Simulation summary

monoclinic gallium(III) selenide by r²SCAN -> static ε_r 10.5
Ta2NbRu in Fm-3m, (110) surface by the study of adsorption in HSE06+D4 (starting from r²SCAN's structures) -> HSE06-D4 E_ad of H -1.19 eV
CoFeZr in Imma by r²SCAN -> transport spin polarization (negative if minority spins dominate) 27 %, min. plasma freq. over all directions 3.38 eV, largest principal plasma frequency 3.64 eV, ρλ 13.3 10⁻¹⁶ Ω m², ρλ figure of merit along the optimum axis 12.7 10⁻¹⁶ Ω m², resistivity × electron MFP, worst axis 14.5 10⁻¹⁶ Ω m²
calcium amidoborane in C2 by r²SCAN+rVV10 -> density 1.38 g cm⁻³, ΔE vs. competing phases 37 meV/atom, cohesive energy E_c 3.68 eV atom⁻¹